First-principles data

Within r2SCAN meta-GGA, Cd on the Sn site in tetragonal Ca3Ir4Sn4 (I-42m) (on 1 of 12 sublattice sites) is found to have a substitution energy of 1.30 eV.

Within DFT (PBEsol), Ga on the Si site in hexagonal ordered Ti5Ge1.5Si1.5 (P-62m) (on 1 of 6 sublattice sites) is found to have a substitution energy of 0.90 eV.

Sn on the Ga site (site 5 of 7) in monoclinic ordered Ga0.875Al0.125Sb (Cm) (on 1 of 21 sublattice sites) was studied in r²SCAN+SOC (remark: doubtful: it includes the strain energy of another functional's geometry), where its substitution energy equals 1.07 eV.

Within DFT (PBEsol), Sn on the Fe site in cubic Ba2FeTaO6 (Fm-3m) (on 1 of 4 sublattice sites) (remark: not the ground state) is found to have a substitution energy of -1.29 eV.

Within rVV10, Ru on the Zr site in monoclinic ZrSe3 (P21/m) (on 1 of 8 sublattice sites) is found to have a substitution energy of 4.56 eV.

Within vdW-DF, Zn on the In site (site 2 of 3) in monoclinic In5GaN6 (P2) (on 1 of 10 sublattice sites) (remark: doubtful: it includes the strain energy of another functional's geometry) is found to have a substitution energy of 0.84 eV.

Within HSE06 hybrid DFT, Nb on the W site in monoclinic WAs2 (C2/m) (on 1 of 12 sublattice sites) is found to have a substitution energy of -1.57 eV.

Al on the Fe site (site 2 of 6) in tetragonal MnFe9CoPt (P4mm) (on 1 of 18 sublattice sites) was studied in r2SCAN meta-GGA, where its substitution energy equals -0.38 eV.

Within r2SCAN meta-GGA, Pb substituting for Al in Cu9GaAl2 (P4/mmm) (1 in 8) is found to have a substitution energy of 2.27 eV.

Cl substituting for S (site 3 of 3) in RbTlS5 (Cm) (1 in 20) was studied in optPBE-vdW (remark: doubtful: it includes the strain energy of another functional's geometry), where its substitution energy equals 0.03 eV.

Within r2SCAN meta-GGA, Al on the Sn site in monoclinic ZrSnS2Se2 (Cc) (on 1 of 4 sublattice sites) is found to have a substitution energy of -0.70 eV.

Se on the Sb site (site 1 of 3) in monoclinic Al8P2As3Sb3 (Cm) (on 1 of 12 sublattice sites) was studied in rev-vdW-DF2 (remark: doubtful: it includes the strain energy of another functional's geometry), where its substitution energy equals -0.48 eV.

Within WC, S substituting for N (next to 4 In) in In2AlNP2 (P1) (1 in 4) (remark: doubtful: it includes the strain energy of another functional's geometry) is found to have a substitution energy of -1.28 eV.

Li on the Ga site in hexagonal CaRh3GaGe (P-6m2) (on 1 of 6 sublattice sites) was studied in HSE06 hybrid DFT, where its substitution energy equals 1.88 eV.

Within DFT-LDA, Si on the As site (site 5 of 5) in orthorhombic ordered InP0.125As0.875 (Pmm2) (on 1 of 14 sublattice sites) (remark: doubtful: it includes the strain energy of another functional's geometry) is found to have a substitution energy of 1.46 eV.

Within DFT (PBEsol), Zr on the Sc site (site 2 of 3) in monoclinic Sc5GaN6 (C2/m) (on 1 of 15 sublattice sites) is found to have a substitution energy of -0.11 eV.

Within HSE06+D3(BJ), P on the S site in trigonal PdSeS (P3m1) (on 1 of 9 sublattice sites) (remark: doubtful: it includes the strain energy of another functional's geometry) is found to have a substitution energy of 0.11 eV.

Within vdW-DF2, Sr substituting for La (site 3 of 4) in LaP2 (Cc) (1 in 8) (remark: doubtful: it includes the strain energy of another functional's geometry) is found to have a substitution energy of 1.06 eV.

Within DFT (PBEsol), Cd on the Mg site (13-fold site) in rhombohedral Mg2Hf2Pt3 (R3m) (on 1 of 8 sublattice sites) is found to have a substitution energy of 0.73 eV.

Pb substituting for Bi (site 2 of 2) in Ag2Bi2O2SSe (P4mm) (1 in 8) was studied in HSE06+D3(BJ), where its substitution energy equals 0.76 eV.

Au on the Pd site (next to 3 Cd and 6 La) in trigonal LaPdCd (P31m) (on 1 of 9 sublattice sites) was studied in MS-PBEl (remark: doubtful: it includes the strain energy of another functional's geometry), where its substitution energy equals -0.09 eV.

Within PET-OMat-S (machine-learned potential), Rh on the Co site in cubic Fe2CoGe (F-43m) (on 1 of 8 sublattice sites) is found to have a substitution energy of -0.10 eV.

Ta on the Zr site in orthorhombic Pb3Zr2TiO9 (Amm2) (on 1 of 4 sublattice sites) was studied in PET-OMAD-S+D3(BJ) (machine-learned potential), where its substitution energy equals 1.26 eV.

Within DFT (PBEsol), Te on the Br site in tetragonal Cs2PdI2Br4 (I4/mmm) (on 1 of 16 sublattice sites) (remark: doubtful) is found to have a substitution energy of 1.36 eV.